Calculated properties

Q: What does harmonic transition-state theory on RPBE//rev-vdW-DF2 give for the elementary step CH₂CH(CH₂)O* + * → CH₂CHO* + CH₂* on Mo(110)?
A: The log10 of the forward rate constant in s⁻¹ at 200 °C is 8.8, the log10 of the forward rate constant in s⁻¹ at 300 °C is 9.5, the log10 of the forward rate constant in s⁻¹ at 400 °C is 10.1 and the log10(k_rev/s⁻¹) at 300 °C, per site at unit coverages is 3.4.

Q: What does ωB97X-D3(BJ) give for the vapor-phase conversion of SiHCl₃ and SiH(CH₃)₃ into SiH₂Cl₂ and SiCl(CH₃)₃ by exchange of ligands?
A: The Si–Cl bond distance (reacting bond, first reactant) is 2.03 Å, the Mayer bond order (MBO) of the reactive Si–Cl bond in the first reactant is 1.22, the net charge on the Si atom in reactant 1 by Hirshfeld partitioning is 0.35 e, the r(Si-H) for the reacting bond of reactant 2 is 1.49 Å, the Mayer's bond order for the reacting silicon-hydrogen bond in the second-listed reactant is 0.94 and the Hirshfeld charge at the Si center of the second reactant is 0.36 e.

Q: What does r²SCAN with HSE06 band edges give for the Sb_Be defect in wurtzite beryllium oxide (P6₃mc, No. 186) (remark: the host's gap may be too narrow)?
A: The (0/+1) level relative to the valence band maximum is 6.08 eV, the (0/+1) level's depth below the conduction band minimum is 3.48 eV, the (-1/0) level relative to the valence band maximum is 6.71 eV, the (-1/0) level's depth below the conduction band minimum is 2.85 eV, the (-2/-1) level relative to the valence band maximum is 7.63 eV and the (-2/-1) level's depth below the conduction band minimum is 1.94 eV.

Task: estimate the harmonic transition-state theory on optB88-vdW//rev-vdW-DF2 result for the reaction Ti(N(CH3)2)2(C2H5)Cl* + H* → Ti(N(CH3)2)2Cl* + C2H6* on Al-terminated Al3Ti(110) (remark: the same calculation in rev-vdW-DF2 missed its lab check on barriers).
Answer: log10 of the site-normalized forward rate constant in s⁻¹ at unit coverages, 200 °C 7.6, log10 of the site-normalized forward rate constant in s⁻¹ at unit coverages, 300 °C 8.7, log10 of the site-normalized forward rate constant in s⁻¹ at unit coverages, 400 °C 9.5 and log10(k_rev/s⁻¹) at 300 °C, per site at unit coverages -1.5

Q: What does PBE0-D3(BJ)//ωB97X-D3(BJ) give for gas-phase Si(O)H(OH) fragmenting into SiH(OH) and atomic oxygen (remark: not checked against measurements)?
A: The bond dissociation energy at 0 K is 6.17 eV.

Task: estimate the transition-state theory on optB88-vdW//r²SCAN+rVV10 result for the reaction [C4H9O3P]H* + MoCl5 → [C4H9O3P]MoCl4* + HCl at a full inhibitor layer of butylphosphonic acid (bound by BuPO3H2 + OH* → PC4H10O3* + H2O; 5.4 per nm²), less one molecule per cell, on amorphous Al2O3 with 7.2 OH per nm² (1.11 nm² cell, gas at 10 Pa) (remark: not checked against measurements; from a constrained structure, not a true saddle; one patch of a glass that a learned potential made; the reference layer relaxed to a lower form; the slab has a lower form; the true top may be higher; with estimated vibrations).
Answer: Arrhenius activation energy of the surface reaction starting from the adsorbed state at 400 °C 0.65 eV, log10 k_fwd (k_fwd in s⁻¹, adsorbed reactant) at 400 °C 8.3 and log10 of the reaction probability at 400 °C -0.7

Task: estimate the HSE result for La on Al's site in zinc-blende AlAs (F-43m).
Answer: most positive thermodynamically stable charge state 1 e and lowest thermodynamically stable charge state 0.00 e

Q: What does r²SCAN+rVV10 give for one Cu atom on free-standing pristine monolayer 1T-ZrS2 (where it lands) (remark: the spin state depends on the k-mesh)?
A: The Cu magnetic moment (Hirshfeld) is 0.01 μ_B and the total magnetic moment is 1 μ_B.

Q: What does detailed balance with unit sticking on optB88-vdW//rev-vdW-DF2 give for HiPr-amd adsorbed on Si-terminated CoSi2(111) (HiPr-amd: N,N'-diisopropylacetamidine) (remark: the same calculation in rev-vdW-DF2 missed its lab check on binding energies)?
A: The log₁₀ of the desorption rate coefficient in s⁻¹ at 200 °C is 2.4, the log₁₀ of the desorption rate coefficient in s⁻¹ at 300 °C is 5.3 and the log₁₀ of the desorption rate coefficient in s⁻¹ at 400 °C is 7.3.

Q: What does r²SCAN+rVV10//rev-vdW-DF2 give for the reaction Al(C2H5)2F* → Al(C2H5)2* + F* on Al/Ir-terminated IrAl(110) (remark: the same calculation in rev-vdW-DF2 missed its lab check)?
A: The Ea from the adsorbed reactant is 1.36 eV and the TS energy vs. gas-phase reactant is -1.28 eV.

Q: What does transition-state theory on r²SCAN+rVV10 give for the reaction RuO4 → RuO3* + O* at a full inhibitor layer of bis(dimethylamino)dimethylsilane (bound by SiMe2(NMe2)2 → SiC6H17N2* + ½ H2; 1.9 per nm²) on clean Ru(0001) (supercell area 1.57 nm², p_gas = 10 Pa) (remark: not checked against measurements; from a constrained structure, not a true saddle; other bonds change too; the inhibitors move aside, over an unknown barrier; with estimated vibrations)?
A: The log10 of the backward rate constant (s⁻¹) at 250 °C is -1.4.

Q: What does r²SCAN on HSE06 geometries give for the Sc_Si defect in silicon (Si) (charge 0, spin 1/2, about Cs symmetry, nucleus: Si with 4 Si at 2.35 to 2.36 Å, 7.17 Å from the atom with the most spin, mean of 2 alike) (remark: sensitive to the k-mesh; the isotropic part lacks core polarization)?
A: The ²⁹Si isotropic hyperfine coupling constant is -4.23 MHz and the A_dip(²⁹Si) (A∥ = A_iso + 2A_dip) is -1.34 MHz.

Task: estimate the rev-vdW-DF2 result for chain-C6 adsorbed on Al-terminated Al3Ta(110) (chain-C6: a chain of bare carbon atoms).
Answer: d(C_ads–Al_surf), shortest 1.95 Å, d(C_ads–Ta_surf), shortest 2.43 Å and maximum C-C bond length within the adsorbate 1.41 Å

Task: estimate the rev-vdW-DF2//r²SCAN+rVV10 result for the reaction O-[C8H11O2Si]* + Hf(NMe2)4 → O-Hf(NMe2)3* + [C8H11O2Si]NMe2 (Hf(NMe2)4 = tetrakis(dimethylamido)hafnium) at a full inhibitor layer of trimethoxy(phenyl)silane (bound by SiPh(OMe)3 + H* → SiC8H11O2* + CH4O; 2.1 per nm²), less one molecule per cell, on a-SiO₂ with a surface OH coverage of 4.1 per nm² (1.45 nm² of surface per supercell) (remark: not checked against measurements; one patch of a glass that a learned potential made; the reference layer relaxed to a lower form; the slab has a lower form).
Answer: energy of the adsorbed products relative to the separated reactants -0.23 eV and energy of the separated products relative to the separated reactants -0.16 eV

Task: estimate the r²SCAN+rVV10 result for a rearranged form of amorphous Si3N4 with NH2 and NH, after replacing 1.7 NH2 per nm² by F (1.16 nm² cell) (remark: from a provisional projection; one patch of a glass that a learned potential made).
Answer: mean ICOHP of the intact Si–N back bonds before modification, for surface Si bonded to 1 F of the added atoms -7.89 eV and post-modification mean ICOHP of surviving back bonds to N at surface Si bonded to 1 added F -8.20 eV

Task: estimate the LAK with a full core hole on r²SCAN geometries result for an O atom (neighbours Ga at 1.84 Å (which has 4 O), Ga at 1.86 Å (4 O), Ga at 1.91 Å (5 O)) in amorphous Ga2O3 (defect-free, quenched sample 1, 1 eV broadening, energy scale calibrated to ZnO's measured peak) (remark: such values missed their lab check; a learned potential made the glass).
Answer: photon energy at which the O K-edge absorption cross section first reaches 0.25 Mb 532.93 eV, intensity-weighted mean energy of the O K-edge absorption (528–548 eV) 538.84 eV, energy of the 1st of 2 peaks in the oxygen K-edge X-ray absorption spectrum 535.7 eV and O K-edge photoabsorption peak location (no. 2 of 2) 539.3 eV